First-principles data

DD-PBE0 on HSE06 geometries run on hexagonal boron nitride, defect pair of a vacancy on the B sublattice and a N antisite on the B site, at the measured lattice, charge +1, spin 1, about C2v symmetry, nucleus: N with 1 N at 1.39 Å and 2 B at 1.47 to 1.48 Å, 1.39 Å from the atom with the most spin, mean of 2 alike finished: isotropic ¹⁴N hyperfine coupling a = -0.42 MHz, axial ¹⁴N hyperfine coupling b (A∥ = a + 2b) = 2.66 MHz, quadrupole coupling eQVzz/h of ¹⁴N = 3.83 MHz, net spin on the atom (in its Voronoi cell) = 0.093 electrons
DFT-HSE06 run on wurtzite GaN (space group P63mc), K on Ga's site, charge +1, spin 3/2, about Cs symmetry, nucleus: N with 3 Ga at 1.94 to 1.96 Å and 1 K at 2.36 Å, with the most spin, mean of 3 alike (remark: a state with opposed spins is lower; the ground state is unsure) finished: isotropic ¹⁴N hyperfine coupling a = 10.1 MHz, axial ¹⁴N hyperfine coupling b (A∥ = a + 2b) = 13.0 MHz, quadrupole coupling eQVzz/h of ¹⁴N = 4.09 MHz, field-gradient asymmetry η = 0.03, net spin on the atom (in its Voronoi cell) = 0.826 electrons, net s spin on the atom (in its PAW sphere) = 0.021 electrons